compound	space group	case	theory	remark	formation energy [eV]
NbSiC2	P63mc	neutral Nb self-interstitial (Nb_i), relative to the pure elements, supercell of 32 atoms	PET-OMat-S (machine-learned potential)	-	2.2
GaIn2P3	P3m1	neutral P-site vacancy (V_P) (next to 1 Ga and 3 In), relative to the pure elements, supercell of 24 atoms	DFT (PBEsol)	doubtful	2.3